monoclinic Cr5 Ga1 S8 [Cm] by DFT (r2SCAN) -> number of 4s electrons per gallium atom in filled states 1.8, mean energy of the filled gallium 4s states measured from the valence band edge -3.78 eV, number of 4p electrons per gallium atom in filled states 0.9, number of 3d electrons per chromium atom in filled states 4.7, mean energy of the filled chromium 3d states measured from the valence band edge -2.27 eV, number of 3p electrons per sulfur atom in filled states 4.6
cubic Ga1 Ir1 Ti6 [Pm-3] by DFT (r2SCAN) -> interband part of Im ε(ω) at a photon energy of 3 eV 13, interband part of Im ε(ω) at a photon energy of 5 eV 11